Simulation summary

Formula  Symmetry  Functional  Remark  Highest Γ-point phonon frequency [cm-1]
orthorhombic AuS2Br  C222_1, No. 20  BEEF-vdW  without LO-TO splitting  617